DFT results

Q: What does HSE06-D3//r²SCAN+rVV10 give for GaMe3 adsorbed on bare α-quartz SiO2(0001), closed by siloxane bridges (molecularly adsorbed at 0.70 per nm²) (remark: not checked against measurements)?
A: The adsorption energy (negative if bound) is -0.56 eV.